Relaxed structures from a DFT study of an As vacancy near the interface of pseudomorphic Al0.25Ga0.75As on GaAs(001)

They can include metastable forms and reference structures, such as a clean host or a free molecule. Learned potentials proposed many of the starting structures, and made any amorphous part.

A periodic cell (Al12As95Ga84, charge -3), relaxed in r2SCAN:
191
Lattice="11.3359 0 0 0 11.3359 0 0 0 34.0223" pbc="T T T"
As 1.433 1.397 0.708
As 7.101 1.396 0.708
As 4.272 4.236 0.708
As 9.941 4.236 0.708
As 1.432 7.062 0.707
As 7.1 7.064 0.708
As 4.274 9.904 0.707
As 9.94 9.903 0.708
Ga 0.02 2.814 2.138
Ga 5.687 2.813 2.136
Ga 2.853 5.647 2.137
Ga 8.522 5.648 2.136
Ga 0.019 8.48 2.135
Ga 5.688 8.482 2.137
Ga 2.856 11.316 2.135
Ga 8.521 11.316 2.138
As 4.277 1.391 3.549
As 9.945 1.391 3.548
As 1.441 4.227 3.55
As 7.11 4.226 3.546
As 4.276 7.059 3.547
As 9.944 7.059 3.549
As 1.444 9.892 3.541
As 7.109 9.895 3.55
Ga 2.86 2.806 4.981
Ga 8.528 2.808 4.978
Ga 0.026 5.642 4.983
Ga 5.695 5.641 4.977
Ga 2.86 8.475 4.977
Ga 8.529 8.475 4.981
Ga 0.031 11.304 4.973
Ga 5.694 11.309 4.983
As 1.45 1.377 6.382
As 7.119 1.386 6.387
As 4.283 4.221 6.384
As 9.949 4.217 6.387
As 1.449 7.057 6.386
As 7.115 7.052 6.384
As 4.279 9.886 6.386
As 9.959 9.886 6.382
Ga 0.032 2.789 7.817
Ga 5.699 2.8 7.823
Ga 2.868 5.636 7.823
Ga 8.535 5.637 7.823
Ga 0.037 8.471 7.83
Ga 5.699 8.467 7.823
Ga 2.864 11.298 7.83
Ga 8.547 11.303 7.817
As 4.29 1.377 9.225
As 9.96 1.376 9.236
As 1.456 4.197 9.207
As 7.12 4.215 9.224
As 9.958 7.045 9.225
As 4.28 7.055 9.227
As 1.447 9.889 9.24
As 7.138 9.879 9.208
Ga 0.047 5.611 10.646
Ga 5.725 11.289 10.646
Ga 2.862 2.785 10.669
Ga 8.539 2.796 10.667
Ga 5.702 5.633 10.663
Ga 2.865 8.47 10.686
Ga 8.551 8.474 10.669
Ga 0.036 11.3 10.704
As 1.454 7.002 12.041
As 4.334 9.882 12.041
As 1.484 1.361 12.101
As 7.131 1.373 12.068
As 4.287 4.206 12.053
As 9.963 4.205 12.068
As 7.129 7.049 12.053
As 9.976 9.851 12.102
Ga 0.049 2.792 13.517
Ga 5.709 2.809 13.494
Ga 8.526 5.626 13.493
Ga 2.94 5.679 13.516
Ga 5.657 8.396 13.516
Ga 8.544 11.287 13.517
Ga 0.101 8.406 13.552
Ga 2.929 11.236 13.55
As 4.3 1.42 14.894
As 9.968 1.367 14.937
As 1.433 4.272 14.892
As 7.083 4.253 14.895
As 9.916 7.035 14.894
As 7.064 9.902 14.892
Ga 1.379 9.959 14.861
As 4.092 7.243 14.966
Ga 5.583 5.754 16.209
Ga 2.836 2.829 16.293
Ga 8.511 2.825 16.305
Ga 8.507 8.5 16.293
Ga 0.061 5.729 16.378
Ga 0.079 11.257 16.409
Ga 5.607 11.275 16.377
As 1.534 7.291 17.532
As 4.043 9.803 17.532
As 7.068 1.417 17.71
As 4.233 4.297 17.693
As 9.919 4.268 17.71
As 7.039 7.104 17.693
As 1.419 1.456 17.773
As 9.882 9.917 17.772
Ga 2.744 5.774 19.01
Ga 5.561 8.592 19.009
Ga 8.461 0.002 19.141
Ga 5.644 2.861 19.092
Ga 11.334 2.876 19.141
Ga 8.475 5.692 19.092
Ga 0.031 8.435 19.059
Ga 2.9 11.306 19.06
As 4.239 1.437 20.54
As 9.909 1.427 20.549
As 1.419 4.312 20.538
As 7.071 4.266 20.536
As 4.231 7.105 20.499
As 9.899 7.097 20.54
As 1.407 9.929 20.511
As 7.025 9.917 20.538
Al 5.648 0.02 21.942
Ga 8.49 2.846 21.94
Ga 2.822 2.863 21.924
Al 5.641 5.696 21.912
Al 11.317 5.689 21.942
Ga 2.821 8.516 21.908
Ga 8.473 8.515 21.924
Al 0.004 11.333 21.925
As 1.408 1.427 23.364
As 7.074 1.424 23.379
As 4.247 4.272 23.369
As 9.913 4.263 23.378
As 1.407 7.101 23.371
As 7.065 7.09 23.369
As 4.236 9.93 23.371
As 9.909 9.929 23.364
Ga 2.823 0.009 24.774
Ga 8.499 0.006 24.776
Ga 5.659 2.848 24.776
Ga 11.33 2.838 24.776
Ga 2.824 5.681 24.773
Ga 8.489 5.678 24.776
Ga 5.655 8.512 24.773
Ga 11.327 8.513 24.774
As 4.247 1.422 26.213
As 9.917 1.419 26.217
As 1.416 4.254 26.213
As 7.082 4.255 26.218
As 4.246 7.091 26.216
As 9.915 7.089 26.213
As 1.412 9.925 26.216
As 7.083 9.921 26.213
Al 5.667 0.003 27.617
Al 11.335 0.002 27.622
Ga 2.833 2.836 27.624
Ga 8.501 2.835 27.625
Al 5.665 5.672 27.62
Al 11.334 5.67 27.617
Ga 2.83 8.506 27.625
Ga 8.5 8.504 27.624
As 1.419 1.411 29.052
As 7.086 1.41 29.051
As 4.258 4.251 29.052
As 9.927 4.251 29.051
As 1.416 7.078 29.051
As 7.085 7.078 29.052
As 4.259 9.92 29.051
As 9.926 9.918 29.052
Ga 0.006 2.829 30.468
Ga 5.674 2.829 30.467
Ga 2.839 5.663 30.467
Ga 8.507 5.662 30.467
Ga 0.005 8.496 30.468
Ga 5.673 8.498 30.467
Ga 2.84 11.331 30.468
Ga 8.507 11.33 30.468
As 4.262 1.407 31.894
As 9.929 1.407 31.894
As 1.429 4.239 31.894
As 7.097 4.239 31.894
As 4.261 7.075 31.893
As 9.929 7.074 31.894
As 1.429 9.907 31.894
As 7.097 9.908 31.894
Ga 2.847 2.822 33.317
Ga 8.515 2.821 33.318
Al 0.012 5.655 33.308
Al 5.68 5.656 33.309
Ga 2.847 8.489 33.317
Ga 8.514 8.489 33.317
Al 0.013 11.323 33.309
Al 5.681 11.324 33.308

A periodic cell (Al12As95Ga84, charge +3), relaxed in HSE06:
191
Lattice="11.3359 0 0 0 11.3359 0 0 0 34.0223" pbc="T T T"
As 1.414 1.415 0.686
As 7.082 1.415 0.686
As 4.253 4.255 0.686
As 9.921 4.254 0.686
As 1.413 7.083 0.686
As 7.082 7.083 0.686
As 4.253 9.923 0.686
As 9.922 9.922 0.686
Ga 2.835 0.002 2.091
Ga 8.502 0.001 2.09
Ga -0.001 2.834 2.09
Ga 5.668 2.835 2.091
Ga 2.834 5.669 2.09
Ga 8.501 5.668 2.091
Ga 5.667 8.502 2.09
Ga 11.334 8.501 2.091
As 4.252 1.419 3.515
As 9.918 1.418 3.514
As 1.416 4.252 3.512
As 7.084 4.252 3.514
As 4.251 7.085 3.514
As 9.918 7.085 3.515
As 1.416 9.919 3.511
As 7.084 9.92 3.512
Ga 0 0 4.908
Ga 5.672 0.003 4.91
Ga 2.835 2.839 4.91
Ga 8.501 2.835 4.912
Ga 5.668 5.668 4.912
Ga 11.334 5.665 4.91
Ga 2.833 8.503 4.908
Ga 8.497 8.501 4.91
As 1.416 1.42 6.335
As 7.085 1.42 6.343
As 4.253 4.252 6.343
As 9.916 4.251 6.343
As 1.417 7.083 6.335
As 7.084 7.083 6.343
As 4.253 9.92 6.335
As 9.916 9.92 6.335
Ga 2.845 0.012 7.721
Ga 8.508 0.005 7.73
Ga 5.674 2.841 7.739
Ga 11.332 2.829 7.731
Ga 2.838 5.675 7.731
Ga 8.496 5.663 7.739
Ga 5.662 8.498 7.73
Ga 11.324 8.491 7.721
As 1.417 9.92 9.134
As 4.253 1.421 9.172
As 9.916 1.421 9.175
As 1.417 4.252 9.157
As 7.085 4.252 9.182
As 4.253 7.083 9.176
As 9.916 7.083 9.172
As 7.085 9.92 9.157
Ga 2.819 8.518 10.525
Ga 0.014 11.322 10.525
Ga 5.695 0.018 10.552
Ga 8.501 2.835 10.578
Ga 2.851 2.863 10.552
Ga 11.319 5.641 10.552
Ga 5.668 5.669 10.579
Ga 8.473 8.486 10.552
As 1.377 1.441 11.986
As 7.088 1.419 12.019
As 9.917 4.248 12.019
As 4.252 4.256 12.019
As 1.456 7.062 11.986
As 7.08 7.084 12.019
As 4.274 9.88 11.986
As 9.895 9.959 11.985
Ga 3.137 0.304 13.133
Ga 11.032 8.199 13.133
Ga 0.008 2.868 13.443
Ga 5.688 2.855 13.422
Ga 2.825 5.636 13.443
Ga 8.481 5.648 13.422
Ga 5.7 8.511 13.444
Ga 8.469 11.328 13.443
As 9.896 1.44 14.833
As 4.272 7.065 14.834
As 4.276 1.444 14.909
As 1.417 4.252 14.871
As 7.085 4.252 14.869
As 9.893 7.06 14.909
As 7.085 9.92 14.871
Ga 2.829 2.87 16.297
Ga 8.482 2.854 16.317
Ga 0.003 5.633 16.296
Ga 5.686 5.649 16.314
Ga 8.465 8.506 16.297
Ga 5.703 11.333 16.296
Ga 11.037 0.299 16.609
Ga 3.131 8.205 16.611
As 7.081 1.42 17.724
As 4.255 4.25 17.724
As 9.916 4.254 17.724
As 7.085 7.081 17.724
As 1.461 1.442 17.752
As 1.369 7.059 17.752
As 9.894 9.874 17.752
As 4.277 9.966 17.752
Ga 8.476 0.014 19.186
Ga 5.668 2.836 19.164
Ga 11.322 2.86 19.186
Ga 2.847 5.642 19.187
Ga 8.5 5.667 19.164
Ga 0.01 8.513 19.216
Ga 5.693 8.489 19.186
Ga 2.822 11.325 19.216
As 4.253 1.424 20.571
As 9.915 1.421 20.569
As 1.419 4.248 20.585
As 7.086 4.25 20.563
As 4.249 7.087 20.569
As 9.911 7.083 20.571
As 1.419 9.917 20.603
As 7.087 9.916 20.585
Al 5.664 0.004 22
Al 11.326 0.01 22.006
Ga 2.838 2.83 22.023
Ga 8.496 2.839 22.012
Al 5.671 5.665 21.991
Al 11.331 5.672 22
Ga 2.843 8.492 22.03
Ga 8.506 8.498 22.023
As 1.409 1.413 23.404
As 7.079 1.413 23.398
As 4.259 4.259 23.399
As 9.922 4.256 23.398
As 1.411 7.077 23.404
As 7.077 7.077 23.399
As 4.259 9.925 23.404
As 9.923 9.927 23.404
Ga 2.833 0 24.833
Ga 8.499 0.002 24.833
Ga 5.668 2.835 24.831
Ga 11.334 2.837 24.833
Ga 2.835 5.665 24.834
Ga 8.501 5.667 24.83
Ga 0 8.503 24.833
Ga 5.67 8.501 24.833
As 4.25 1.419 26.231
As 9.917 1.419 26.232
As 1.417 4.25 26.233
As 7.086 4.25 26.232
As 4.25 7.086 26.232
As 9.917 7.086 26.231
As 1.418 9.918 26.234
As 7.086 9.918 26.233
Al -0.001 0.001 27.645
Al 5.667 0.001 27.645
Al -0.001 5.669 27.645
Al 5.668 5.668 27.645
Ga 2.834 2.834 27.66
Ga 8.501 2.835 27.66
Ga 2.834 8.502 27.661
Ga 8.502 8.502 27.66
As 1.411 1.412 29.055
As 7.079 1.412 29.055
As 4.255 4.256 29.055
As 9.924 4.257 29.055
As 1.411 7.08 29.055
As 7.079 7.08 29.055
As 4.256 9.925 29.055
As 9.924 9.924 29.055
Ga 2.833 0 30.473
Ga 8.501 0.001 30.473
Ga -0.001 2.835 30.473
Ga 5.667 2.834 30.473
Ga 2.833 5.668 30.473
Ga 8.502 5.668 30.473
Ga 0 8.502 30.473
Ga 5.668 8.502 30.473
As 4.25 1.417 31.886
As 9.918 1.417 31.886
As 1.416 4.252 31.886
As 7.084 4.252 31.885
As 4.25 7.085 31.886
As 9.918 7.085 31.885
As 1.416 9.919 31.885
As 7.084 9.919 31.886
Al 0 0 33.29
Al 5.668 0.001 33.29
Ga 2.834 2.835 33.296
Ga 8.502 2.835 33.296
Al -0.001 5.668 33.29
Al 5.668 5.669 33.29
Ga 2.833 8.503 33.296
Ga 8.501 8.502 33.296

A periodic cell (Al12As95Ga84, charge +2, net moment 1 μB), relaxed in HSE06:
191
Lattice="11.3359 0 0 0 11.3359 0 0 0 34.0223" pbc="T T T"
As 1.414 1.414 0.691
As 7.082 1.415 0.691
As 4.254 4.255 0.691
As 9.921 4.255 0.691
As 1.413 7.083 0.691
As 7.081 7.082 0.691
As 4.253 9.923 0.691
As 9.922 9.922 0.691
Ga 2.834 0.001 2.102
Ga 8.502 0.001 2.1
Ga -0.001 2.834 2.1
Ga 5.668 2.835 2.101
Ga 2.834 5.669 2.1
Ga 8.501 5.668 2.101
Ga 5.667 8.502 2.1
Ga 11.335 8.502 2.102
As 4.251 1.418 3.525
As 9.918 1.418 3.524
As 1.416 4.252 3.522
As 7.084 4.252 3.525
As 4.251 7.085 3.524
As 9.918 7.085 3.525
As 1.416 9.92 3.524
As 7.084 9.92 3.522
Ga -0.001 0.001 4.927
Ga 5.671 0.002 4.926
Ga 2.835 2.838 4.927
Ga 8.502 2.834 4.929
Ga 5.667 5.669 4.929
Ga 11.335 5.665 4.926
Ga 2.834 8.502 4.927
Ga 8.498 8.502 4.927
As 1.416 1.421 6.352
As 7.085 1.418 6.357
As 4.251 4.252 6.357
As 9.918 4.251 6.357
As 1.417 7.082 6.352
As 7.084 7.085 6.357
As 4.254 9.919 6.351
As 9.915 9.92 6.352
Ga 2.842 0.009 7.745
Ga 11.327 8.494 7.745
Ga 8.504 0.003 7.756
Ga 5.672 2.839 7.759
Ga 11.334 2.833 7.756
Ga 2.836 5.671 7.756
Ga 8.497 5.664 7.759
Ga 5.665 8.501 7.756
As 4.252 1.419 9.188
As 9.917 1.419 9.191
As 1.417 4.252 9.186
As 7.085 4.252 9.194
As 4.252 7.084 9.191
As 9.917 7.084 9.188
As 1.417 9.92 9.158
As 7.085 9.92 9.186
Ga 5.683 0.017 10.586
Ga 8.501 2.835 10.597
Ga 2.849 2.851 10.586
Ga 5.668 5.668 10.597
Ga 11.319 5.653 10.586
Ga 2.821 8.515 10.559
Ga 8.486 8.487 10.586
Ga 0.012 11.324 10.559
As 1.382 1.431 12.012
As 7.088 1.42 12.032
As 9.916 4.248 12.032
As 4.252 4.256 12.032
As 1.451 7.073 12.013
As 7.08 7.084 12.032
As 4.263 9.885 12.012
As 9.906 9.954 12.012
Ga 3.056 0.224 13.24
Ga 11.114 8.282 13.241
Ga 5.685 2.853 13.435
Ga 8.483 5.651 13.435
Ga 8.482 0.002 13.458
Ga 11.334 2.854 13.459
Ga 2.835 5.649 13.459
Ga 5.687 8.502 13.459
As 4.275 1.443 14.912
As 9.93 1.406 14.854
As 1.417 4.251 14.874
As 7.084 4.252 14.881
As 4.237 7.099 14.854
As 9.893 7.061 14.912
As 7.085 9.919 14.874
Ga 8.505 2.831 16.31
Ga 2.826 2.858 16.306
Ga 0.007 5.645 16.303
Ga 5.663 5.672 16.308
Ga 8.478 8.51 16.306
Ga 5.691 11.329 16.303
Ga 11.255 0.081 16.406
Ga 2.915 8.421 16.411
As 1.445 1.418 17.723
As 7.086 1.419 17.716
As 9.917 4.25 17.716
As 4.253 4.255 17.716
As 1.385 7.082 17.724
As 7.081 7.082 17.716
As 9.918 9.891 17.723
As 4.253 9.951 17.724
Ga 5.669 2.837 19.148
Ga 8.499 5.666 19.148
Ga 2.833 0.001 19.177
Ga 8.497 0.011 19.151
Ga 11.325 2.838 19.151
Ga 2.844 5.664 19.152
Ga -0.001 8.503 19.177
Ga 5.672 8.492 19.152
As 4.254 1.425 20.56
As 9.918 1.417 20.556
As 1.418 4.249 20.553
As 7.086 4.25 20.555
As 4.246 7.089 20.556
As 9.911 7.082 20.56
As 1.418 9.918 20.569
As 7.087 9.918 20.553
Al 5.67 0.002 21.976
Al 11.333 0.003 21.982
Ga 2.835 2.836 21.995
Ga 8.5 2.836 21.992
Al 5.668 5.668 21.974
Al 11.334 5.666 21.976
Ga 2.836 8.5 22.001
Ga 8.499 8.501 21.995
As 1.411 1.414 23.387
As 7.08 1.412 23.386
As 4.257 4.259 23.387
As 9.924 4.255 23.386
As 1.411 7.077 23.387
As 7.077 7.079 23.387
As 4.259 9.925 23.387
As 9.922 9.925 23.387
Ga 2.834 0.001 24.814
Ga 8.501 0.001 24.816
Ga -0.001 2.835 24.816
Ga 5.668 2.835 24.813
Ga 2.834 5.668 24.816
Ga 8.501 5.668 24.813
Ga 5.668 8.502 24.816
Ga 11.335 8.502 24.814
As 4.25 1.419 26.222
As 9.918 1.418 26.224
As 1.417 4.25 26.224
As 7.085 4.25 26.222
As 4.249 7.086 26.223
As 9.917 7.086 26.222
As 1.417 9.918 26.221
As 7.085 9.918 26.224
Al 0 0 27.635
Al 5.667 0.001 27.635
Ga 2.834 2.834 27.649
Ga 8.501 2.835 27.649
Al -0.001 5.669 27.635
Al 5.668 5.668 27.635
Ga 2.833 8.503 27.649
Ga 8.502 8.502 27.649
As 1.412 1.412 29.05
As 7.08 1.413 29.051
As 4.256 4.256 29.051
As 9.923 4.256 29.051
As 1.411 7.08 29.05
As 7.08 7.08 29.051
As 4.255 9.925 29.05
As 9.924 9.924 29.05
Ga 2.834 0 30.469
Ga 8.502 0 30.469
Ga 0 2.834 30.469
Ga 5.668 2.834 30.469
Ga 2.833 5.668 30.469
Ga 8.502 5.668 30.469
Ga -0.001 8.502 30.469
Ga 5.667 8.502 30.469
As 4.251 1.417 31.886
As 9.919 1.417 31.886
As 1.417 4.251 31.886
As 7.084 4.251 31.886
As 4.25 7.085 31.886
As 9.918 7.085 31.886
As 1.417 9.919 31.886
As 7.084 9.919 31.886
Al 0 0 33.293
Al 5.668 0.001 33.293
Ga 2.834 2.835 33.3
Ga 8.502 2.834 33.299
Al -0.001 5.668 33.293
Al 5.668 5.668 33.293
Ga 2.833 8.503 33.299
Ga 8.502 8.502 33.3

A periodic cell (Al12As95Ga84, charge +1), relaxed in HSE06:
191
Lattice="11.3359 0 0 0 11.3359 0 0 0 34.0223" pbc="T T T"
As 1.409 1.423 0.699
As 7.076 1.424 0.7
As 4.25 4.264 0.7
As 9.917 4.265 0.699
As 1.408 7.093 0.702
As 7.077 7.091 0.699
As 4.249 9.932 0.699
As 9.918 9.932 0.701
Ga 2.832 0.015 2.118
Ga 8.5 0.015 2.117
Ga 5.667 2.85 2.12
Ga 11.334 2.849 2.115
Ga 2.833 5.683 2.117
Ga 8.5 5.683 2.118
Ga 5.666 8.516 2.115
Ga 11.334 8.52 2.123
As 4.246 1.436 3.542
As 9.915 1.438 3.539
As 1.412 4.269 3.538
As 7.081 4.272 3.544
As 4.249 7.104 3.54
As 9.913 7.104 3.542
As 1.413 9.944 3.548
As 7.08 9.937 3.538
Ga 5.667 0.022 4.951
Ga 11.333 0.034 4.96
Ga 2.831 2.859 4.954
Ga 8.504 2.859 4.956
Ga 5.668 5.695 4.958
Ga 11.335 5.69 4.952
Ga 2.835 8.524 4.955
Ga 8.496 8.526 4.955
As 7.083 1.442 6.374
As 1.407 1.463 6.39
As 4.244 4.281 6.378
As 9.917 4.282 6.383
As 1.414 7.109 6.375
As 7.08 7.116 6.388
As 4.252 9.945 6.38
As 9.915 9.946 6.375
Ga 2.826 0.029 7.778
Ga 8.504 0.034 7.787
Ga 0.002 2.892 7.817
Ga 5.67 2.867 7.78
Ga 2.832 5.702 7.793
Ga 8.506 5.704 7.797
Ga 5.666 8.536 7.806
Ga 11.331 8.527 7.784
As 4.24 1.452 9.195
As 9.919 1.451 9.215
As 7.081 4.286 9.207
As 4.236 7.121 9.228
As 9.924 7.123 9.227
As 1.414 9.943 9.203
As 7.106 9.946 9.226
As 1.4 4.343 9.258
Ga 5.68 0.051 10.591
Ga 2.842 2.895 10.597
Ga 8.506 2.88 10.616
Ga 5.665 5.702 10.619
Ga 2.78 8.507 10.639
Ga 11.31 11.328 10.608
Ga 0.008 5.793 10.721
Ga 8.53 8.531 10.659
As 1.374 1.466 12.004
As 7.065 1.469 12.022
As 4.231 4.304 12.044
As 9.927 4.287 12.05
As 7.087 7.109 12.046
As 4.274 9.902 12.015
As 9.946 9.95 12.101
As 1.36 7.282 12.221
Ga 3.083 0.279 13.191
Ga 8.483 0.053 13.414
Ga 5.683 2.903 13.439
Ga 2.778 5.705 13.443
Ga 11.309 2.856 13.48
Ga 8.533 5.72 13.456
Ga 5.707 8.534 13.478
Ga 0.071 8.871 13.824
As 4.271 7.066 14.84
As 9.947 1.361 14.857
As 4.29 1.456 14.899
As 1.419 4.249 14.873
As 7.132 4.258 14.868
As 9.951 7.14 14.883
As 7.133 9.921 14.872
Ga 0.061 10.952 15.922
Ga 2.777 2.791 16.306
Ga 8.527 2.789 16.286
Ga 5.674 5.615 16.303
Ga 11.307 5.647 16.261
Ga 8.489 8.452 16.327
Ga 5.705 11.308 16.263
Ga 3.03 8.262 16.516
As 1.347 1.213 17.52
As 7.084 1.397 17.696
As 4.232 4.203 17.695
As 9.923 4.219 17.692
As 1.37 7.031 17.735
As 7.065 7.038 17.717
As 4.27 9.935 17.713
As 9.947 9.89 17.652
Ga 0 2.709 19.018
Ga 5.661 2.803 19.125
Ga 2.838 5.606 19.145
Ga 8.502 5.625 19.128
Ga 5.675 8.457 19.145
Ga 11.309 8.501 19.136
Ga 2.781 11.327 19.096
Ga 8.525 11.311 19.086
As 4.23 1.38 20.515
As 9.921 1.381 20.519
As 1.393 4.154 20.483
As 7.079 4.216 20.538
As 4.237 7.054 20.543
As 9.914 7.051 20.534
As 1.416 9.891 20.538
As 7.103 9.896 20.517
Al -0.001 5.608 21.919
Al 5.663 11.304 21.93
Al 11.332 11.308 21.949
Ga 2.827 2.798 21.954
Ga 8.504 2.801 21.955
Al 5.666 5.638 21.954
Ga 2.824 8.474 21.971
Ga 8.5 8.471 21.963
As 1.401 7.034 23.35
As 1.406 1.386 23.367
As 7.073 1.381 23.354
As 4.246 4.226 23.36
As 9.921 4.226 23.361
As 7.074 7.056 23.367
As 4.255 9.899 23.361
As 9.918 9.898 23.365
Ga 5.665 2.808 24.784
Ga 11.333 2.811 24.792
Ga 2.829 5.643 24.788
Ga 8.501 5.644 24.788
Ga 5.664 8.481 24.793
Ga 11.331 8.468 24.781
Ga 2.833 11.313 24.789
Ga 8.495 11.313 24.788
As 4.246 1.399 26.206
As 9.911 1.398 26.205
As 1.411 4.232 26.208
As 7.08 4.23 26.202
As 4.243 7.066 26.205
As 9.913 7.065 26.207
As 1.412 9.893 26.199
As 7.08 9.9 26.209
Ga 2.832 2.82 27.633
Ga 8.498 2.82 27.632
Al 5.665 5.653 27.618
Al 11.333 5.654 27.622
Ga 2.83 8.487 27.632
Ga 8.499 8.488 27.633
Al 5.665 11.323 27.622
Al 11.333 11.318 27.615
As 1.406 1.4 29.039
As 7.075 1.403 29.043
As 4.251 4.247 29.041
As 9.918 4.246 29.042
As 1.407 7.071 29.043
As 7.074 7.07 29.041
As 4.25 9.914 29.041
As 9.919 9.914 29.041
Ga 5.665 2.829 30.464
Ga 11.333 2.828 30.463
Ga 2.832 5.663 30.465
Ga 8.499 5.663 30.464
Ga 5.665 8.497 30.464
Ga 11.333 8.497 30.464
Ga 2.831 11.331 30.463
Ga 8.5 11.331 30.464
As 4.246 1.417 31.885
As 9.914 1.417 31.886
As 1.412 4.251 31.886
As 7.079 4.251 31.886
As 4.246 7.085 31.886
As 9.914 7.085 31.886
As 1.411 9.919 31.885
As 7.08 9.919 31.886
Al 5.666 0.005 33.298
Al 11.334 0.005 33.298
Ga 2.832 2.839 33.306
Ga 8.499 2.839 33.306
Al 5.666 5.673 33.298
Al 11.334 5.674 33.299
Ga 2.831 8.507 33.306
Ga 8.5 8.507 33.306

A periodic cell (Al12As95Ga84, charge -1), relaxed in HSE06:
191
Lattice="11.3359 0 0 0 11.3359 0 0 0 34.0223" pbc="T T T"
As 1.412 1.413 0.709
As 7.08 1.414 0.708
As 4.256 4.254 0.708
As 9.921 4.257 0.708
As 1.413 7.082 0.709
As 7.081 7.081 0.708
As 4.252 9.925 0.711
As 9.925 9.922 0.711
Ga 2.83 0.001 2.143
Ga 8.501 0.001 2.137
Ga 5.668 2.835 2.141
Ga 11.335 2.835 2.137
Ga 2.835 5.668 2.137
Ga 8.501 5.668 2.14
Ga 0.004 8.502 2.143
Ga 5.668 8.502 2.137
As 4.251 1.418 3.561
As 9.917 1.419 3.557
As 1.417 4.252 3.556
As 7.085 4.252 3.564
As 4.253 7.084 3.557
As 9.919 7.085 3.561
As 1.417 9.92 3.57
As 7.085 9.92 3.557
Ga 11.323 0 4.994
Ga 2.831 2.836 4.988
Ga 8.503 2.832 4.993
Ga 0.003 5.667 4.987
Ga 5.667 5.671 4.993
Ga 2.847 8.503 4.994
Ga 8.503 8.506 4.988
Ga 5.667 11.333 4.988
As 1.419 1.41 6.402
As 7.082 1.412 6.409
As 9.926 4.246 6.41
As 4.244 4.257 6.41
As 1.415 7.093 6.402
As 7.087 7.091 6.409
As 4.273 9.911 6.421
As 9.897 9.928 6.421
Ga 0.003 2.818 7.839
Ga 5.66 2.828 7.828
Ga 2.831 5.685 7.839
Ga 8.51 5.675 7.828
Ga 0.004 8.518 7.83
Ga 2.83 11.321 7.83
Ga 5.703 8.509 7.874
Ga 8.466 11.33 7.874
As 4.25 1.394 9.241
As 1.417 4.252 9.242
As 7.085 4.251 9.224
As 9.919 7.109 9.241
As 9.925 1.391 9.261
As 4.245 7.113 9.261
As 1.417 9.919 9.259
As 7.085 9.919 9.358
Ga 2.839 2.816 10.649
Ga 8.489 2.819 10.644
Ga 5.681 5.684 10.644
Ga 11.33 5.687 10.649
Ga 2.837 8.528 10.722
Ga 11.333 11.311 10.722
Ga 8.605 8.529 10.773
Ga 5.564 11.31 10.772
As 4.296 4.21 12.027
As 9.874 4.293 12.027
As 1.399 1.447 12.079
As 7.109 1.374 12.069
As 1.434 7.056 12.079
As 7.061 7.129 12.069
As 10.131 9.832 12.273
As 4.039 10.007 12.273
Ga 11.298 2.893 13.421
Ga 2.872 5.611 13.421
Ga 5.693 2.807 13.465
Ga 8.477 5.696 13.465
Ga 5.608 8.545 13.473
Ga 8.562 11.294 13.473
Ga 2.437 0.088 13.891
Ga 0.397 8.415 13.893
As 9.954 1.431 14.843
As 4.215 7.073 14.843
As 4.247 1.451 14.887
As 1.417 4.251 14.87
As 7.085 4.251 14.868
As 9.922 7.053 14.888
As 7.085 9.919 14.877
Ga 0.452 0.083 15.854
Ga 2.382 8.419 15.857
Ga 8.493 2.799 16.279
Ga 2.88 2.89 16.307
Ga 11.29 5.612 16.305
Ga 5.678 5.704 16.277
Ga 8.569 8.542 16.277
Ga 5.6 11.296 16.274
As 4.032 9.821 17.469
As 10.141 10.02 17.468
As 1.447 1.446 17.667
As 7.066 1.372 17.668
As 9.877 4.213 17.714
As 4.295 4.291 17.714
As 1.384 7.053 17.669
As 7.101 7.128 17.669
Ga 5.565 8.527 18.972
Ga 11.326 8.534 19.022
Ga 2.844 11.305 19.022
Ga 8.607 11.313 18.971
Ga 5.687 2.817 19.097
Ga 11.328 2.814 19.09
Ga 2.843 5.689 19.092
Ga 8.483 5.685 19.097
As 7.087 9.922 20.387
As 4.247 1.391 20.485
As 9.92 1.394 20.506
As 1.417 4.251 20.499
As 7.085 4.251 20.522
As 4.251 7.111 20.506
As 9.923 7.112 20.484
As 1.416 9.92 20.488
Ga 2.833 2.819 21.906
Ga 8.508 2.826 21.921
Al 0 5.682 21.897
Al 5.66 5.676 21.912
Ga 2.827 8.518 21.918
Ga 8.466 8.509 21.872
Al 0.005 11.321 21.911
Al 5.702 11.329 21.866
As 1.413 1.408 23.339
As 7.081 1.406 23.333
As 4.248 4.251 23.332
As 9.93 4.26 23.332
As 1.412 7.086 23.338
As 7.079 7.087 23.333
As 4.276 9.932 23.321
As 9.901 9.915 23.321
Ga 2.848 0.001 24.749
Ga 11.322 8.502 24.748
Ga 0.004 2.836 24.756
Ga 5.667 2.832 24.751
Ga 2.83 5.667 24.755
Ga 8.503 5.67 24.751
Ga 5.667 8.505 24.755
Ga 8.502 11.333 24.755
As 4.253 1.419 26.189
As 9.919 1.418 26.184
As 1.417 4.252 26.191
As 7.085 4.251 26.181
As 4.25 7.085 26.184
As 9.917 7.084 26.189
As 1.417 9.919 26.174
As 7.085 9.919 26.19
Al 0.004 0 27.596
Al 5.669 0 27.604
Ga 2.835 2.835 27.613
Ga 8.501 2.835 27.608
Al 5.668 5.668 27.599
Al 11.335 5.668 27.603
Ga 2.83 8.502 27.605
Ga 8.501 8.502 27.612
As 1.412 1.412 29.031
As 7.081 1.414 29.032
As 4.257 4.257 29.032
As 9.922 4.255 29.032
As 1.412 7.081 29.032
As 7.079 7.08 29.032
As 4.253 9.923 29.029
As 9.926 9.925 29.029
Ga 2.833 -0.001 30.457
Ga 8.503 0.001 30.457
Ga -0.001 2.834 30.457
Ga 5.668 2.835 30.457
Ga 2.834 5.669 30.457
Ga 8.501 5.668 30.457
Ga 0 8.503 30.457
Ga 5.666 8.502 30.457
As 4.251 1.417 31.884
As 9.919 1.417 31.886
As 1.417 4.251 31.885
As 7.085 4.252 31.885
As 4.25 7.086 31.886
As 9.919 7.086 31.884
As 1.417 9.919 31.885
As 7.085 9.919 31.885
Al 0 0 33.305
Al 5.667 0 33.305
Ga 2.834 2.834 33.313
Ga 8.501 2.835 33.313
Al 0 5.669 33.304
Al 5.668 5.668 33.304
Ga 2.833 8.503 33.314
Ga 8.503 8.502 33.314
